DFT results

r2SCAN+D4 predicts that AuTe2Cl (Cmcm) has a formation energy of -0.30 eV/atom.

r2SCAN+rVV10 predicts that PdCl$_2$ (Imma, orthorhombic) has a density of 4.35 g/cm³, an energy above competing phases of 18 meV/atom and a cohesive energy of 3.05 eV/atom. In experiments on PdCl2 (phase not stated), the density is 4.08 g/cm³ (291 K) and the cohesive energy is 2.83 eV per atom (heats of formation).